{"compound": "K2Ag2SeTe", "space_group": "P4mm", "method": "PBE+D3", "V/N [Å³/atom]": 28.3}
{"compound": "Ti₂CN", "space_group": "#156", "system": "under uniaxial strain of +2.4% in the [0001] direction", "method": "PET-OMat-S (machine-learned potential)", "V/N [Å³/atom]": 10.0}
{"compound": "PtCuAl₂", "space_group": "#164", "method": "PBEsol", "V/N [Å³/atom]": 15.9}
{"compound": "In₄P₂BiSb", "space_group": "#160", "method": "PBEsol", "formation enthalpy [eV/atom]": -0.03}
{"compound": "antiperovskite Y₃InC", "system": "+2.4% biaxial strain parallel to (110), zero out-of-plane strain", "method": "PET-OMat-S (machine-learned potential)", "lowest q = 0 optical phonon frequency ν_opt (minus sign if imaginary) [cm-1]": 82.55}
{"compound": "tin(II) oxide (SnO)", "system": "two-dimensional (2D) nanosheet, uniaxial Δa/a0 = +1%, with a the shortest lattice vector", "method": "PBE+D3(BJ)", "calculated min. direct gap [eV]": 3.210}
{"compound": "CdZnGa₄O₈", "space_group": "#216", "system": "uniaxial [001] strain of +3%, laterally clamped", "method": "PET-OMAD-S (machine-learned potential)", "strain-induced change in total energy [meV/atom]": 6.591, "uniaxial stress (tension positive) [GPa]": 6.184}
{"compound": "wurtzite indium mononitride", "system": "at a pressure of 0.5 GPa", "method": "HSE06", "calculated bandgap [eV]": 0.58, "experiment": "InN (P63mc) at ambient pressure: band gap = 0.69 eV"}
{"compound": "Fe₂Cu₂InAl", "space_group": "#187", "system": "at a pressure of 10 GPa", "method": "revTPSS", "calculated bandgap [eV]": 0.00}
{"compound": "Lu2Ge2O5", "space_group": "P-3m1", "method": "rVV10", "remark": "doubtful", "formation enthalpy [eV/atom]": -2.30}
{"compound": "1T-hafnium(IV) selenide", "space_group": "#164", "method": "optB88-vdW", "lowest q = 0 optical phonon frequency ν_opt (minus sign if imaginary) [cm-1]": 95.24}
{"compound": "boron nitride (BN)", "space_group": "#187", "method": "PBEsol", "remark": "doubtful: it includes the strain energy of another functional's geometry", "formation enthalpy [eV/atom]": -1.32, "experiment": "BN (phase not stated): formation enthalpy = -254.4 kJ/mol (298 K)"}
{"compound": "pyrite-type platinum dibismuthide", "method": "LDA", "N(E) within ~0.4 eV of EF [states/eV per atom]": 0.338}
{"compound": "Zr₃NbC₄", "space_group": "#166", "system": "uniaxial [1-100] strain of +2.4%, laterally clamped", "method": "PBE", "calculated bandgap [eV]": 0.00}
{"compound": "In₂PAs", "space_group": "#160", "method": "PBE", "V/N [Å³/atom]": 28.0}
{"compound": "Cs2AgYCl6", "space_group": "Fm-3m", "system": "on the lattice of Cs2NaYCl6", "method": "PBEsol", "calculated bandgap [eV]": 3.64}